Compound & Symmetry & System & Functional & Nearest-neighbor distance averaged over all atoms [Å] & Vertical distance between the film's topmost and bottommost nuclei [Å] & Minimum nearest-neighbour distance [Å] \\
\hline
MoRu2 (110) surface & C2/m & thickness t = 7.8 Å & r2SCAN & 2.508 & 7.107 & 2.412 \\